Computed values

Crystal & Case & Theory & Remark & Metastable transition level above valence band (+5/+4) [eV] & Metastable transition level below conduction band (+5/+4) [eV] \\
\hline
rhombohedral perovskite AlLaO$_{3}$ & nitrogen-on-oxygen substitution paired with a strontium-on-lanthanum substitution (N$_\text{O}$–Sr$_\text{La}$) & HSE06 hybrid DFT & N_O–Sr_La(+5) may not be converged & 0.55 & 4.91 \\